Computed values

Ga$_{2}$Se$_{2}$S$_{3}$ (space group #12) was studied in r2SCAN+D4 (remark: doubtful: the cell and its end members may not have kept one structure), where its ΔE$_{mix}$ vs. C2/m Ga$_{2}$Se$_{5}$ and C2/m Ga$_{2}$S$_{5}$ equals -1.785 meV atom⁻¹.